Simulation summary

According to HISS, the (100) surface of Cu3Ge (I4/mmm) (3.7 Å film) has an average DOS within approximately ±0.2 eV of the Fermi level of 0.251 states/eV per atom.
According to DFT-r2SCAN, wurtzite InBi(112̄0) (d_slab = 9.5 Å) has an EA of 3.88 eV.